As3Se2 (space group R-3m), As-site Pb (3-fold site), 1 in 21; rVV10; electronic density of states near the Fermi level (within about 0.4 eV) 0.325 states/eV per atom
Hf4Se, (100) film, about 8 Å thick, with Ti for the outermost Hf; LDA (remark: doubtful); electron work function 3.29 eV
Ti4InSnC2 (space group P-6m2); r2SCAN; V/N 14.9 Å³ per atom
RhSbSe4 (space group C2/m), two-dimensional (2D) nanosheet, 1 layer; r²SCAN+D3(BJ); conduction band minimum below the vacuum level 4.94 eV
MgPdGa (space group P-6m2), neutral antisite Mg on the Ga sublattice, 36-atom cell; HSE06; electronic density of states near the Fermi level (within about 0.4 eV) 0.260 states/eV per atom
TiTa6Nb2 (space group P-3m1); r2SCAN; lattice parameter a 4.646 angstrom; c-axis length 8.623 angstrom; calculated density 13.59 g/cm^3; average nearest-neighbour interatomic distance 2.824 angstrom; separation of the closest pair of atoms 2.809 angstrom
Fe8Co2Si (space group C2/m), (100)-oriented surface, 20.6 Å film; PBEsol; average nearest-neighbour interatomic distance 2.395 angstrom; film thickness (nucleus to nucleus) 19.66 angstrom; separation of the closest pair of atoms 2.323 angstrom
LaY2Sc2 (space group P4/mbm), (101)-oriented surface, 11.5 Å film; PBEsol; electronic density of states near the Fermi level (within about 0.2 eV) 1.667 states/eV per atom
Co3Pd2 (space group P-6m2), Fe substituting for Co (site 1 of 4), 16.7% Fe; SOGGA; electronic density of states near the Fermi level (within about 0.4 eV) 1.114 states/eV per atom; spin polarization near the Fermi level -56.99 %; total magnetic moment per cell 12.61 μB; largest local spin magnetic moment μ_spin 2.705 μB
PtPd (space group P-6m2), (11-20)-oriented surface, 4.1 Å film; r2SCAN; specific surface energy 2.00 J m-2
Ti3Zn2N (space group P4132), (001) surface, 5.1 Å film; PBEsol; specific surface energy 2.41 J m-2
MgCd2Hg2Te5 (space group R3m), (11-20)-oriented surface, 9.2 Å film; HSE06; theoretical smallest direct gap 1.860 eV